DFT results

olivine-type Cd2GeO4 in Pnma by DD-r2SCANH with spin-orbit coupling → excess of the smallest direct bandgap over the fundamental bandgap at the DD-r2SCANH level 0.00 eV
ScAl(BO3)2 in R-3 by r2SCAN+rVV10 → electron effective mass for density of states calculations 7.78 m₀, m*_DOS,h 3.81 m₀, closest approach in energy of the next band to the lowest conduction band in the vicinity of the CBM 0.12 eV, effective electron mass mn* in the direction of lowest mass 2.74 m₀, heaviest principal electron mass 9.60 m₀, absolute CBM offset between spin channels 0.00 eV